Computed values

With PBEsol, we obtain for a 4-atom W cluster on hydroxylated α-Al2O3(0001), with 15.3 bridging OH per nm² (lowest form found, unreacted with the surface) (remark: the same calculation in r2SCAN+rVV10 missed its lab check; may include a change of the surface itself; rests on an intact structure that is metastable against reacting with the surface) an energy released per atom when isolated adatoms aggregate into the cluster (positive if exothermic) of 3.86 eV, an E_(N−1) + E1 − EN (adsorbed clusters and isolated adatom) of 5.49 eV, an energy per metal atom referenced to the bulk phase of the metal of 4.17 eV, an Eb = (E_slab + n E_atom − E_cluster/slab)/n of 4.98 eV and a fragmentation energy, N → 2 + 2 atoms, both fragments adsorbed of 6.03 eV. With rev-vdW-DF2, we obtain for the band of the antisymmetric C-H stretch of CH3 bonded to C (2 modes per cell) at the reacting site after the step Si-H* + Si(nPr)(OMe)3 → Si-Si(nPr)(OMe)2* + MeOH on Si(100)-(2×1):H with one H bonded to each Si of every dimer (supercell cross-section 1.2 nm²) (remark: the product may have lower forms) an intensity-weighted mean harmonic frequency of 2998 1/cm. With r2SCAN, we obtain for W_{i} diffusion in titanium silicide TiSi2 (Fddd) (a is the shortest and c the longest lattice vector) (remark: not checked against measurements) an activation energy for migration in three dimensions of 1.37 eV, a solution energy at the highest saddle point, relative to bulk W of 4.46 eV, a ΔE (true interstitial − most stable form, on a host atom's site) of 0.33 eV and a migration barrier for purely interstitial diffusion, without occupying a host lattice site of 1.04 eV. With harmonic transition-state theory on rev-vdW-DF2, we obtain for cyclo[CCCH2CHCHCHCH2CH]* + O* → cyclo[CCCH2CHCHCCH2CH]* + OH* on Rh(111) (remark: this method missed its lab check on barriers) a log10 of the forward reaction rate per site in s⁻¹ at unit coverages and 200 °C of -0.7, a log10 of the forward reaction rate per site in s⁻¹ at unit coverages and 300 °C of 1.7, a log10 of the forward reaction rate per site in s⁻¹ at unit coverages and 400 °C of 3.4 and a log10 of the reverse rate constant in s⁻¹ at 300 °C, per site at unit coverages of 2.8. Calculations on the gas-phase reaction SiH3(NiPr2) → SiH(NiPr2) + H2 with r2SCAN-D4//PBE0-D3(BJ) yield a 298 K reaction enthalpy of 154.4 kJ mol⁻¹. With RPBE//rev-vdW-DF2, we obtain for CH3CH(CH3)NCH2 on Si-terminated CoSi2(111) (remark: the same calculation in rev-vdW-DF2 missed its lab check) a chemisorption or physisorption energy (negative if bound) of -0.28 eV and a ΔEf (vs. CH4(g), NH3(g), H2(g)) of 4.47 eV. Calculations on one CO2 molecule on free-standing monolayer h-BN with a triangular nine-atom hole (six B and three N) whose 9 rim atoms each carry one H with rev-vdW-DF2 on r2SCAN+rVV10 geometries (remark: r2SCAN+rVV10 missed its lab check on the few such cases measured; partly strain, at r2SCAN+rVV10's lattice constant) yield an activation barrier Ea for the physisorbed species to penetrate the sheet of 0.209 eV. With HSE06 on r2SCAN geometries, we obtain for an O atom (bonded to 3 Zn; to 4 Zn without the defect; 1.63 Å from the defect) at interstitial H (charge -1; as a hydroxyl; nearest metals Zn at 2.5 Å, Zn at 2.5 Å, Zn at 2.6 Å, Ga at 2.7 Å and In at 2.8 Å) in In-Ga-Zn oxide (amorphous, 1:1:2 metal atomic ratio) (remark: such values missed their lab check; a learned potential made the glass; metals trap two of the electrons, and in HSE06 such forms are almost never as stable as charge +1; includes a lasting rearrangement of the glass) a ¹⁷O quadrupolar coupling constant C_Q of -2.89 MHz. Calculations on the reaction cyclo[CH(SiH)CHCHCHCH]* → cyclo[CH(Si)CHCHCHCH]* + H* on Ni-terminated δ-Ni2Si(100) (axes b < a < c) with optB88-vdW//rev-vdW-DF2 (remark: not checked against measurements) yield a ΔE_rxn (species adsorbed separately) of -0.14 eV. With HSE06, we obtain for Rh incorporated on the Ga sublattice (Rh_{Ga}) in zinc indium gallium oxide ZnInGaO4 (R3m) (μi = μi(pure element) for every species) (remark: a hybrid suits this metal reservoir poorly; not checked against measurements) a formation energy for EF in the middle of the band gap of 4.30 eV, a most stable charge state with the Fermi level at midgap of 0.00 e, a defect formation energy of the +2 charge state for EF at the valence band edge of 3.10 eV, a defect formation energy of the +1 charge state for EF at the valence band edge of 3.25 eV, a defect formation energy of the 0 charge state for EF at the valence band edge of 4.30 eV and a defect formation energy of the -1 charge state for EF at the valence band edge of 7.10 eV. With transition-state theory on rev-vdW-DF2//r2SCAN+rVV10, we obtain for dicarbonyl(methylcyclopentadienyl)(nitrosyl)molybdenum adsorbed on a-Si3N4 with 4.3 NH2/nm² and 4.3 NH/nm² (in-plane cell area 1.16 nm², pressure of the gas 10 Pa) (remark: not checked against measurements; one patch of a glass that a learned potential made; the slab has a lower form) a log10 of the fractional coverage of physisorbed or chemisorbed intact molecules in equilibrium with the gas at 250 °C, not counting reactions of -7.6. With LAK ΔSCF on r2SCAN geometries, we obtain for a Zn atom (neighbours O at 2.01, 2.02, 2.06 and 2.23 Å; H at 1.78 Å; nearest metal In at 2.97 Å; 1.78 Å from the defect) at interstitial H (charge -1; as H on metal; nearest metals Zn at 1.8 Å, In at 1.9 Å, Ga at 2.7 Å, In at 3.2 Å and Ga at 3.2 Å) in In-Ga-Zn oxide (amorphous, 1:3:2 metal atomic ratio) (remark: not checked against measurements; a learned potential made the glass; usually not the lowest form at this charge; without the cell's charged background, about 0.2 eV higher per unit of positive charge) a core-electron binding energy shift ΔCEBE of Zn 2p from the Zn mean in the defect-free film of -0.42 eV. With r2SCAN+rVV10, we obtain for wurtzite-structure AlN with 16.7% of its cation sites occupied by Sc (zero external stress, random alloy modelled by one Al40Sc8N48 SQS) (remark: the same calculation in HSE06 missed its lab check) a calculated E_gap (counting any defect levels) of 4.3 eV. Calculations on a polar tetragonal (P4mm) BaTiO3(001) slab between the (001) faces of two short-circuited iridium electrodes (16 cation planes thick, ending in TiO2 below and BaO above, fcc Ir strained to fit the film, abrupt single-domain model, polarized away from the top interface) with r2SCAN+rVV10 (remark: the same calculation in HSE06 missed its lab check; carriers spilled into the film in r2SCAN+rVV10, so barriers and fields reflect a pinned band edge, not the interface) yield an EC − EF at the interface that the polarisation points away from of -0.07 eV, an electron barrier height for polarization directed toward the interface of -0.23 eV, an EF − EV at the interface that the polarisation points away from of 2.29 eV and an EF − EV at the interface that the polarisation points towards of 2.44 eV. Calculations on the gas-phase reaction ZnH(NH2) → Zn + NH3 with r2SCAN-D4//PBE0-D3(BJ) (remark: not checked against measurements) yield a one-step activation enthalpy at 298 K of 254.1 kJ mol⁻¹. Calculations on layered hexagonal GaN doped with 8.33 cat% Y, held flat (in-plane cell vectors of the wurtzite phase's (0001) plane scaled by -2% biaxial strain, one special quasi-random Ga44Y4N48 cell) with r2SCAN+rVV10 yield a Q_Bader(Ga), mean of 1.65 e, a Q_Bader(Y), mean of 2.03 e and a Q_Bader(N), mean of -1.68 e.